DFT results

## bare CoSi2(111), ending in a Si-Co-Si trilayer, ordered monolayer of the phosphonic acid C18H39O3P (R-PO(OH)2 → RPO3H* + ½ H2, R = octadecyl), 4.1 molecules/nm², 2 per cell
rev-vdW-DF2 results
remark: a proton has passed between the heads, so the equation gives their average form; includes a rearrangement of the surface
number of gauche torsions along the tails, Ng: 0 per cell
average number of bonds formed with the substrate: 2 per molecule
mean bond length between adsorbate O and surface Si: 1.86 Å

## bare monoclinic HfO2(001), ordered monolayer of the carboxylic acid C13H23F3O2 (R-COOH → RCOO* + H*, R = 12,12,12-trifluorododecyl, H* on a surface anion), 3.79 molecules per nm², 1 per cell
rev-vdW-DF2 results
remark: includes a rearrangement of the surface
number of gauche torsions along the tails, Ng: 0 per cell
average number of bonds formed with the substrate: 3 per molecule
mean bond length between adsorbate O and surface Hf: 2.34 Å

## clean cobalt (0001) surface, ordered monolayer of the thiol C11H25NS (R-SH → RS* + ½ H2, R = 11-aminoundecyl), 5.44 molecules/nm², 2 per cell
rev-vdW-DF2 results
number of gauche torsions along the tails, Ng: 0 per cell
average number of bonds formed with the substrate: 3 per molecule
mean bond length between adsorbate S and surface Co: 2.35 Å

## bare (100) surface of ZrN, ordered monolayer of the phosphonic acid C18H39O3P (R-PO(OH)2 → RPO3H* + ½ H2, R = octadecyl), 4.77 molecules/nm², 1 per cell
rev-vdW-DF2 results
number of gauche torsions along the tails, Ng: 0 per cell
average number of bonds formed with the substrate: 2 per molecule
mean bond length between adsorbate O and surface Zr: 2.20 Å